Calculated properties

Task: estimate the PBEsol on HSE06 geometries result for Ge on Si's site next to interstitial Cu in diamond cubic Si (Fd-3m) (charge 0, spin 1/2, about C2v symmetry, nucleus: Cu with 9 Si at 2.42 to 2.76 Å and 1 Ge at 2.79 Å, part of the defect and with the most spin) (remark: probably depends on the cell's size).
Answer: spin-up minus spin-down electron count in the atom's Voronoi cell 0.091 electrons

Task: estimate the DD-PBE0 on HSE06 geometries result for Mg on Hf's site next to Mg on Hf's site in HfO2 (Pca21) (charge -1, spin 1/2, about C1 symmetry, nucleus: Hf with 7 O at 2.04 to 2.50 Å, 3.25 Å from the atom with the most spin) (remark: this charge is never the stable one; the electron may be partly the host's own).
Answer: spin-up minus spin-down electron count in the atom's Voronoi cell 0.005 electrons

Q: What does DD-PBE0 on HSE06 geometries give for a substitutional fluorine impurity at the carbon site complexed with a substitutional phosphorus impurity at the carbon site (F_C–P_C) in 4H-SiC (4H polytype, charge +1, spin 1/2, on the quasi-cubic site of C and the quasi-cubic site of C, about C1 symmetry, nucleus: Si with 4 C at 1.87 to 1.90 Å, 2.98 Å from the atom with the most spin)?
A: The spin-up minus spin-down electron count in the atom's Voronoi cell is 0.017 electrons.

Q: What does PBEsol on HSE06 geometries give for a substitutional indium impurity at the tin site complexed with a substitutional niobium impurity at the tin site (In_Sn–Nb_Sn) in rutile SnO2 (P42/mnm, no. 136) (charge +1, spin 1/2, about Cs symmetry, nucleus: Sn with 6 O at 2.01 to 2.18 Å, 2.18 Å from the atom with the most spin)?
A: The spin-up minus spin-down electron count in the atom's Voronoi cell is -0.005 electrons.

Task: estimate the r2SCAN on HSE06 geometries result for a substitutional magnesium impurity at the gallium site complexed with a substitutional zinc impurity at the gallium site (Mg_Ga–Zn_Ga) in zinc-blende GaP (F-43m, no. 216) (charge -1, spin 1/2, about Cs symmetry, nucleus: Ga with 4 P at 2.32 to 2.37 Å, 2.32 Å from the atom with the most spin, mean of 2 alike) (remark: probably depends on the cell's size).
Answer: spin-up minus spin-down electron count in the atom's Voronoi cell -0.001 electrons

Task: estimate the r2SCAN on HSE06 geometries result for a vacancy of O next to interstitial H in ZrSiO4 (I41/amd) (charge 0, spin 1/2, about Cs symmetry, nucleus: Si with 4 O at 1.63 Å, 3.62 Å from the atom with the most spin) (remark: this charge is never the stable one).
Answer: spin-up minus spin-down electron count in the atom's Voronoi cell 0.007 electrons

Q: What does r2SCAN on HSE06 geometries give for a substitutional fluorine impurity at the oxygen site complexed with a substitutional titanium impurity at the zirconium site (F_O–Ti_Zr) in monoclinic ZrO2 (P21/c, no. 14) (charge 0, spin 1/2, on the O site with 3 Zr at a mean 2.09 Å, about C1 symmetry, nucleus: O with 1 Ti at 2.08 Å and 3 Zr at 2.14 to 2.24 Å, 2.08 Å from the atom with the most spin)?
A: The spin-up minus spin-down electron count in the atom's Voronoi cell is 0.020 electrons.

Q: What does DD-PBE0 on HSE06 geometries give for a substitutional chromium impurity at the silicon site (Cr_Si) in orthorhombic Si2N2O (Cmc21, no. 36) (charge +1, spin 1/2, about C1 symmetry, nucleus: Si with 1 O at 1.61 Å and 3 N at 1.71 to 1.76 Å, 2.97 Å from the atom with the most spin)?
A: The spin-up minus spin-down electron count in the atom's Voronoi cell is 0.004 electrons.

Task: estimate the DFT-HSE06 result for a substitutional cadmium impurity at the silicon site (Cd_Si) in β-Si3N4 (charge -1, spin 1/2, about Cs symmetry, nucleus: Si with 4 N at 1.64 to 1.77 Å, 3.61 Å from the atom with the most spin, mean of 2 alike).
Answer: spin-up minus spin-down electron count in the atom's Voronoi cell 0.001 electrons, PAW-sphere p spin population of the atom -0.001 electrons and atomic d spin population ρd (PAW sphere) 0.001 electrons

Q: What does DFT-HSE06 give for Ga on As's site next to interstitial H in zinc-blende GaAs (F-43m) (charge 0, spin 1/2, about Cs symmetry, nucleus: Ga with 4 As at 2.45 to 2.47 Å, 6.22 Å from the atom with the most spin, mean of 2 alike)?
A: The spin-up minus spin-down electron count in the atom's Voronoi cell is 0.017 electrons, the Ns↑ − Ns↓ in the atom's PAW sphere is 0.002 electrons, the PAW-sphere p spin population of the atom is 0.012 electrons and the atomic d spin population ρd (PAW sphere) is 0.003 electrons.

Q: What does r2SCAN on HSE06 geometries give for a substitutional germanium impurity at the lanthanum site complexed with a lanthanum vacancy (Ge_La–V_La) in hexagonal La2O3 (charge -1, spin 1/2, about C1 symmetry, nucleus: La with 7 O at 2.33 to 2.73 Å, 2.59 Å from the atom with the most spin) (remark: this charge is never the stable one)?
A: The spin-up minus spin-down electron count in the atom's Voronoi cell is 0.010 electrons.

Q: What does DD-PBE0 on HSE06 geometries give for a substitutional antimony impurity at the hafnium site (Sb_Hf) in zircon-type HfSiO4 (charge -2, spin 1/2, about D2d symmetry, nucleus: Si with 4 O at 1.61 to 1.63 Å, 3.66 Å from the atom with the most spin, mean of 4 alike) (remark: this charge is never the stable one)?
A: The spin-up minus spin-down electron count in the atom's Voronoi cell is 0.000 electrons.

Q: What does r2SCAN on HSE06 geometries give for Hf on Si's site next to Sn on Si's site in alpha-quartz SiO2 (P3221) (charge +1, spin 1/2, about C1 symmetry, nucleus: Si with 4 O at 1.61 to 1.62 Å, 4.74 Å from the atom with the most spin)?
A: The spin-up minus spin-down electron count in the atom's Voronoi cell is 0.000 electrons.

Q: What does DFT-HSE06 give for a substitutional tantalum impurity at the hafnium site (Ta_Hf) in hafnium zirconium oxide (HfZrO4) (Pc, no. 7) (polar orthorhombic phase, Hf and Zr in alternate (001) planes, charge 0, spin 1/2, about C1 symmetry, nucleus: Ta with 7 O at 2.03 to 2.27 Å, part of the defect and with the most spin)?
A: The spin-up minus spin-down electron count in the atom's Voronoi cell is 0.696 electrons, the Ns↑ − Ns↓ in the atom's PAW sphere is 0.082 electrons, the PAW-sphere p spin population of the atom is 0.001 electrons, the atomic d spin population ρd (PAW sphere) is 0.693 electrons and the f-electron spin density integrated over the atomic PAW sphere is 0.001 electrons.

Q: What does PBEsol on HSE06 geometries give for Fe on Ga's site next to Sc on Ga's site in wurtzite GaN (P63mc) (charge +1, spin 2, about C1 symmetry, nucleus: Fe with 4 N at 1.87 to 1.94 Å, part of the defect and with the most spin)?
A: The spin-up minus spin-down electron count in the atom's Voronoi cell is 3.205 electrons.